Calculated properties

| Crystal | Functional | Remark | Result |
|---|---|---|---|
| the gas-phase reaction Ti(NEt2)(OMe)3 → TiH(OMe)3 + EtN=CHMe | ωB97M-V//PBE0-D3(BJ) | not checked against measurements | reaction enthalpy at 298 K 158.5 kJ/mol; Gibbs energy of reaction at 298 K and 1 bar 105 kJ/mol; Gibbs energy of reaction at 500 K and 1 bar 66 kJ/mol; Gibbs energy of reaction at 700 K and 1 bar 27 kJ/mol |
| gas-phase reaction Al(N(CH3)2)2Br → AlH(N(CH3)2)Br + CH3NCH2 | r²SCAN-D4//PBE0-D3(BJ) | not checked against measurements | reaction enthalpy at 298 K 169.6 kJ/mol |